Computed values

1. amorphous InGaZnO4 of low density (4.75 g/cm³), O atom (bonded to 2 In and 1 Ga; 3.71 Å from the defect) at interstitial H (charge -1; as a hydroxyl; nearest metals Ga at 2.4 Å, Zn at 2.7 Å, In at 2.7 Å, In at 2.9 Å and Ga at 2.9 Å): r2SCAN (remark: not checked against measurements; a learned potential made the glass; it may ionize in a larger cell; metals trap two of the electrons, and in HSE06 such forms are almost never as stable as charge +1; without the cell's charged background, about 0.2 eV higher per unit of positive charge; with the core hole its sign may differ) O 1s BE shift (initial state only) vs. mean O BE of the defect-free film -0.48 eV, initial-state O 1s core-level binding energy shift relative to the same atom in the defect-free structure -0.01 eV